V_O point defect at the 180° DW on (010) in o-Hf$_{0.5}$Zr$_{0.5}$O$_{2}$ (Pca2_1), with the tetragonal pattern kept and the polar layers in register, cations ordered in planes that alternate along c, at +1% biaxial strain across the polar axis, charge 0, defect at (0.25, 0.75, 0.25) of the non-polar parent's cell, 3-fold O site, one defect per 53 Å² of wall, wall moving with oxygen staying in its cation tetrahedron
functional: LDA on r2SCAN+rVV10 geometries
remark: not checked against measurements; may be far too low, as this method favours a form midway through the step
activation energy of the single wall step that crosses the defect, taken in the easier direction: 0.058 eV
energy barrier for the domain wall to step through the defect in the harder direction: 0.067 eV
DW migration barrier, defect-free, same wall area: 0.138 eV

Lu impurity replacing Hf at the 180° DW on (010) in the polar o-phase (Pca2_1) of Hf$_{0.5}$Zr$_{0.5}$O$_{2}$, with the tetragonal pattern reversed and the polar layers in register, which is locally Pbca, cations ordered in planes that alternate along c, charge -1, defect at (0, 0, 0) of the non-polar parent's cell, one defect per 53 Å² of wall, wall moving with oxygen crossing the cation plane
functional: LDA on r2SCAN+rVV10 geometries
remark: not checked against measurements; uncorrected for its images' field, which can attract the wall
activation energy of the single wall step that crosses the defect, taken in the easier direction: 0.834 eV
energy barrier for the domain wall to step through the defect in the harder direction: 0.865 eV
overall DW propagation barrier across the defect site (easier direction): 0.836 eV
overall DW propagation barrier across the defect site (harder direction): 0.865 eV